Computed values

GGA-PBEsol run on rhombohedral Mg₄Pt₂Ag (R-3m, No. 166), cadmium-on-silver substitution (Cd_Ag), 1 out of 4 finished: density of states within about 0.4 eV of the Fermi energy = 0.344 states/eV per atom
rVV10 run on rhombohedral Mg₃Pd₄Sb (R-3m, No. 166), neutral antimony-site vacancy (V_Sb), 32 atoms/cell finished: density of states within about 0.4 eV of the Fermi energy = 0.395 states/eV per atom
HSE run on cubic Zr₂AgS₄ (Fd-3m, No. 227), nitrogen-on-sulfur substitution (N_S), 1 out of 32 finished: density of states within about 0.4 eV of the Fermi energy = 0.302 states/eV per atom
r²SCAN run on tetragonal Ti₅Te₄ (I4/m, No. 87), bromine-on-tellurium substitution (Br_Te), 1 out of 12 finished: substitutional energy = 0.5 eV
HISS run on tetragonal VFe₄Pt₅ (P4/mmm, No. 123) finished: density of states within about 0.2 eV of the Fermi energy = 0.344 states/eV per atom, spin polarization near E_F = -15.90 %, highest spin magnetic moment among all atomic sites = 3.489 μB
r2SCAN+SOC run on orthorhombic Sr₄Pt₃Ga (Pmm2, No. 25), neutral strontium-site vacancy (V_Sr) (next to 2 Ga and 5 Pt), relative to the pure elements, supercell of 32 atoms (remark: doubtful: it includes the strain energy of another functional's geometry) finished: energy of formation = 2.0 eV
HSE12s run on orthorhombic Ti₂PtSiGe (Pmc2₁, No. 26) finished: density of states within about 0.4 eV of the Fermi energy = 0.421 states/eV per atom, ΔH_mix relative to Ti₂PtSi₂ (P4/mbm) and Ti₂PtGe₂ (P4/mbm) = -0.528 meV/atom
r²SCAN run on cubic La₂RuPd (Fm-3m, No. 225) finished: density of states within about 0.4 eV of the Fermi energy = 0.545 states/eV per atom
r2SCAN-L run on Hf2Si (I4/mcm) finished: density of states within about 0.2 eV of the Fermi energy = 0.370 states/eV per atom
LDA run on hexagonal NiCu (10-10) (P6₃/mmc, No. 194), thickness t = 8.6 Å finished: density of states within about 0.2 eV of the Fermi energy = 1.102 states/eV per atom, spin polarization near E_F = -38.57 %, highest spin magnetic moment among all atomic sites = 0.386 μB
r²SCAN run on Hf6Sn2Ge (P-62m) finished: density of states within about 0.2 eV of the Fermi energy = 0.334 states/eV per atom
rev-vdW-DF2 run on hexagonal Hf₂Cr₃Si (P6₃/mmc, No. 194), yttrium-on-hafnium substitution (Y_Hf), dopant: Y, 25% finished: density of states within about 0.4 eV of the Fermi energy = 1.027 states/eV per atom